When the gas-phase ion-pair formation e⁻ + nPrSH → CH3CH2CHSH⁺ + H⁻ + e⁻ (parent molecule: 1-propanethiol) is calculated with r2SCAN-D4//ωB97X-D3(BJ) (remark: not checked against measurements), the 0 K thermochemical limit for the reaction is 9.87 eV.

We ran CCSD(T)//ωB97X-D3(BJ) on the gas-phase dissociative electron attachment e⁻ + AlHMe → AlMe + H⁻ (remark: not checked against measurements) and found that its 0 K thermochemical limit for the reaction is 1.21 eV.

We ran r2SCAN-D4//ωB97X-D3(BJ) on the gas-phase dissociative electron attachment e⁻ + MnBr(CO)5 → MnBr(CO)4⁻ + CO (remark: not checked against measurements) and found that its 0 K thermochemical limit for the reaction is -1.31 eV.

When the gas-phase ion-pair formation e⁻ + InMe(OAc) → In(OAc)⁺ + CH3⁻ + e⁻ is calculated with CCSD(T)//ωB97X-D3(BJ) (remark: not checked against measurements), the 0 K thermochemical limit for the reaction is 9.48 eV.

When dissociative electron attachment to gas-phase ZnCl(OAc) yielding rearranged Zn(OAc)⁻ and Cl is calculated with PBE0-D3(BJ)//ωB97X-D3(BJ) (remark: not checked against measurements), the 0 K thermochemical limit for the reaction is 2.64 eV.

We ran PBE0-D3(BJ)//ωB97X-D3(BJ) on the reaction ZrCl2Br2(g) + e⁻ → ZrCl2Br(g) + Br⁻(g) (remark: not checked against measurements) and found that its 0 K thermochemical limit for the reaction is 0.94 eV.

We ran ωB97M-V//ωB97X-D3(BJ) on dissociative electron ionisation of an isolated SnCl4(NH3) molecule into SnCl3(NH3)⁺, atomic chlorine and 2 outgoing electrons (remark: not checked against measurements) and found that its 0 K thermochemical limit for the reaction is 10.42 eV.

We ran B2GP-PLYP-D3(BJ)//ωB97X-D3(BJ) on dissociative electron attachment to gas-phase Sb(NH2)3 producing Sb(NH2)2⁻ and NH2 (remark: not checked against measurements) and found that its 0 K thermochemical limit for the reaction is 2.02 eV.

We ran r2SCAN-D4//ωB97X-D3(BJ) on the gas-phase dissociative electron attachment e⁻ + CF3SH → CF2SH⁻ + F (parent molecule: trifluoromethanethiol) (remark: not checked against measurements) and found that its 0 K thermochemical limit for the reaction is 3.71 eV.

When the gas-phase ion-pair formation e⁻ + Fe(CO)3(SMe2) → Fe(CO)2(SMe2)⁻ + CO⁺ + e⁻ is calculated with r2SCAN-D4//ωB97X-D3(BJ) (remark: not checked against measurements; a ground state's spin is unsure), the 0 K thermochemical limit for the reaction is 14.53 eV.

When the gas-phase dissociative ionization e⁻ + TaCl4(SMe) → TaCl3(SMe) + Cl⁺ + 2 e⁻ is calculated with B2GP-PLYP-D3(BJ)//ωB97X-D3(BJ) (remark: not checked against measurements), the 0 K thermochemical limit for the reaction is 16.63 eV.

We ran B2GP-PLYP-D3(BJ)//ωB97X-D3(BJ) on the gas-phase ion-pair formation e⁻ + TiMe2 → TiMe⁺ + CH3⁻ + e⁻ (remark: not checked against measurements) and found that its 0 K thermochemical limit for the reaction is 9.02 eV.

We ran r2SCAN-D4//ωB97X-D3(BJ) on the gas-phase dissociative ionization e⁻ + CFBr2 → CBr2⁺ + F + 2 e⁻ (remark: not checked against measurements) and found that its 0 K thermochemical limit for the reaction is 12.99 eV.

When dissociative electron attachment to gas-phase PtI yielding I⁻ and Pt is calculated with r2SCAN-D4//ωB97X-D3(BJ) (remark: not checked against measurements; includes a large, rough spin-orbit shift; a ground state's spin is unsure), the 0 K thermochemical limit for the reaction is -0.40 eV.

When the reaction SnBr3I(g) + e⁻ → SnBr3(g) + I⁻(g) is calculated with B2GP-PLYP-D3(BJ)//ωB97X-D3(BJ) (remark: not checked against measurements), the 0 K thermochemical limit for the reaction is -0.54 eV.

When the gas-phase dissociative ionization e⁻ + W(CO)5(NCMe) → W(CO)4(NCMe) + CO⁺ + 2 e⁻ (NCMe: acetonitrile) is calculated with B2GP-PLYP-D3(BJ)//ωB97X-D3(BJ) (remark: not checked against measurements), the 0 K thermochemical limit for the reaction is 15.94 eV.